HSE run on hexagonal C2GaSeTi4 (P-6m2), (11-20) facet, t_film = 6.3 Å finished: DOS within ~0.2 eV of EF = 0.287 states/eV per atom